Computed values

When shandite-type Rh$_{3}$Sn$_{2}$S$_{2}$ is calculated with DFT-LDA, the shear modulus is 58 GPa and the Young's modulus is 151 GPa.

When LuCu$_{4}$Be (R3m) is calculated with the Boltzmann equation for a metal (r2SCAN, scaled by Ziman's formula, with PBEsol's spin-orbit correction), the phonon-limited resistivity at 77 K by Ziman's formula in r2SCAN, with any correction for spin-orbit coupling is 2.12 μΩ cm.

When AgCdGaTe3 (C222) (temperature: 300) is calculated with Boltzmann equation in the hybrid HSE06, the mean lattice thermal conductivity in HSE06 at 300 K is 2.1 W/(m K), the lattice thermal conductivity in its worst direction at 300 K by the Boltzmann equation in HSE06 is 1.94 W/(m K), the ratio of the best direction's lattice thermal conductivity to the worst's at 300 K by the Boltzmann equation in HSE06 is 1.15, the mean width of the phonons, as a share of their frequency, at 300 K by the Boltzmann equation in HSE06 is 2.73 % and the share of the lattice thermal conductivity that is tunnelling between modes at 300 K by the Boltzmann equation in HSE06 is 5.36 %.

We ran r2SCAN meta-GGA on chalcopyrite BeSiAs$_{2}$ and found that its volume is 19 Å³ per atom.

When BaMgCoN$_{2}$ (C2/m) (temperature: 300, mass of: Mg, mass: 63.0) is calculated with Boltzmann equation in r2SCAN, with Mg's mass set to 63 (remark: without scattering by spins), the lattice thermal conductivity along b at 300 K by the Boltzmann equation in r2SCAN, with one element's mass changed is 4.16 W/(m K) and the lattice thermal conductivity along c at 300 K by the Boltzmann equation in r2SCAN, with one element's mass changed is 3.89 W/(m K).

When MgZn2Se3 (Cmc21) is calculated with HSEsol, of the electrons alone, at long wavelengths, the birefringence is 0.027 and the refractive index is 2.318.

We ran isotropic Eliashberg theory in r2SCAN on Ba12Pt5Ag (C2/m) and found that its superconducting temperature by isotropic Eliashberg theory in r2SCAN is 0.0 K.

When ScMgNb (P4/nmm) is calculated with r2SCAN meta-GGA, the energy of formation is 0.0 eV per atom.

When Zr$_{3}$Ni$_{3}$Sb$_{4}$ (I$\bar{4}$3d) is calculated with DFT (PBEsol), the density is 8.50 g/cm³ and the energy above competing phases is -31 meV/atom.

When Sc$_{2}$BiTe (R$\bar{3}$m) is calculated with the Boltzmann equation for a metal (on r2SCAN's electron-phonon coupling, with PBEsol's spin-orbit correction), the mean free path of electrons at 300 K is 5.4 nm, the phonon-limited resistivity at 300 K is 32.32 μΩ cm, the resistivity at 300 K of a square wire 8 nm wide in r2SCAN, with any correction for spin-orbit coupling is 56.1 μΩ cm, the Drude lifetime of the electrons at 300 K in r2SCAN, with any correction for spin-orbit coupling is 9.6 fs, the ratio of the highest to the lowest resistivity by direction in r2SCAN, with any correction for spin-orbit coupling is 1.05 and the phonon-limited resistivity at 300 K along the best direction in r2SCAN, with any correction for spin-orbit coupling is 31.35 μΩ cm.

We ran r2SCAN with the coupling to phonons on Tm$_{3}$Os (Pnma) and found that its Sommerfeld coefficient γ in r2SCAN is 8.32 mJ/(mol K²).

We ran HSE06 hybrid DFT on C-type AlP$_{3}$O$_{9}$ and found that its computed least direct gap is 8.01 eV.